tetragonal gamma-lithium aluminum oxide, (001) plane strained biaxially by +1%, remaining dimensions unchanged by rigid-ion Morse (force field) => energy relative to the unstrained cell 1.454 meV/atom, mean in-plane stress, positive in tension 2.278 GPa
η-Hf3N2, (0001) plane strained biaxially by +2% by SevenNet-l3i5 (machine-learned potential) => energy relative to the unstrained cell 12.18 meV/atom, mean in-plane stress, positive in tension 6.770 GPa
orthorhombic MgCrO4 (magnesium chromate) (Cmcm, no. 63), +2% uniaxial deformation along [001], cell otherwise fixed by PET-OMAD-S (machine-learned potential) => energy relative to the unstrained cell 1.415 meV/atom, uniaxial stress, positive in tension 1.812 GPa
rhombohedral Sb (R-3m), -3% biaxial strain in the (10-10) plane by DFT-PBE => energy relative to the unstrained cell 10.57 meV/atom, mean in-plane stress, positive in tension -1.936 GPa
hexagonal HfZr5N6 (P-6m2, no. 187), (10-10) plane strained biaxially by -1% by PET-OMat-S (machine-learned potential) => energy relative to the unstrained cell 4.092 meV/atom, mean in-plane stress, positive in tension -5.387 GPa
Ba3TaTi2O9 (P4/mmm), +1.5% uniaxial strain along [110] by MACE-MPA-0 (machine-learned potential) => energy relative to the unstrained cell 2.260 meV/atom, uniaxial stress, positive in tension 3.522 GPa
orthorhombic MoPt2Si3 (Pmc21, no. 26), -2.25% [001] uniaxial strain by PET-OMat-S (machine-learned potential) => energy relative to the unstrained cell 5.564 meV/atom, uniaxial stress, positive in tension -5.483 GPa
Mg2Cd2I5Cl3, freestanding sheet, in-plane strain: +1%, biaxial by MACE-MPA-0 (machine-learned potential) => energy relative to the unstrained cell 0.999 meV/atom, mean in-plane stress, positive in tension 0.320 N/m
HfTi2NbSi4 (Pmmm), -2.4% biaxial strain in the (001) plane by MACE-MPA-0 (machine-learned potential) => energy relative to the unstrained cell 6.300 meV/atom, mean in-plane stress, positive in tension -2.929 GPa
ScGaAl2N4 (P3m1), -0.75% biaxial strain in the (0001) plane by DFT-PBEsol => energy relative to the unstrained cell 1.525 meV/atom, mean in-plane stress, positive in tension -2.705 GPa
LiPN2 (I-42d), -0.5% biaxial strain in the (001) plane by PET-MAD-S 1.6 (machine-learned potential) => energy relative to the unstrained cell 0.222 meV/atom, mean in-plane stress, positive in tension -0.773 GPa
tetragonal Cu2ZnO4 (I41/amd, no. 141), (110) plane strained biaxially by -1% by DFT-PBE => energy relative to the unstrained cell 0.834 meV/atom, mean in-plane stress, positive in tension -0.709 GPa
tetragonal Sr2TiN2Br2 (I4/mmm, no. 139), +1.6% [001] uniaxial strain by DFT-PBE => energy relative to the unstrained cell 0.114 meV/atom, uniaxial stress, positive in tension 0.111 GPa
hexagonal WMo3Se8 (P-6m2, no. 187), (0001) plane strained biaxially by +1% by DFT (LDA) => energy relative to the unstrained cell 2.591 meV/atom, mean in-plane stress, positive in tension 2.306 GPa
SrPbTi2O6 (Pmm2), +1.5% shear strain between [001] and [100] by DFT-PBEsol => energy relative to the unstrained cell 0.580 meV/atom, shear stress 1.053 GPa
rhombohedral CaPbPt3O8 (R3m, no. 160), -1.5% [11-20] uniaxial strain by DFT (LDA) => energy relative to the unstrained cell 1.472 meV/atom, uniaxial stress, positive in tension -2.196 GPa